Calculated properties

crystal; symmetry; case; functional; result
GaAl3N4 (gallium aluminum nitride); Pm; -; PET-MAD-S 1.6 (machine-learned potential); atomic volume 10.7 Å3/atom
HfTiS2Se2; -; 2D sheet, in-plane strain: +0.8%, biaxial; revTPSS; ionization potential (IP) 5.76 eV
In2SnO5; Pnma; -; DFT-r2SCAN; electron effective mass 0.22 mₑ
CsPt2Se3; R-3m; +0.5% biaxial strain in the (0001) plane; DFT-PBE; atomic volume 30.1 Å3/atom